Computed values

formula	system	functional	remark	⁷¹Ga NMR quadrupolar coupling parameter C_Q [MHz]	η (EFG)
non-crystalline InGaZnO<sub>4</sub>	Ga atom (bonded to 5 O at 1.86 to 2.00 Å), defect-free, quenched sample 5	r²SCAN	such values missed their lab check; a learned potential made the glass	24.6	0.08